Simulation summary

ordered TaAs0.5P0.5, slab model of the (11-20) surface, t ≈ 10 Å, outermost As atoms replaced with Bi by r²SCAN+SOC => theoretical energy band gap 0.0 eV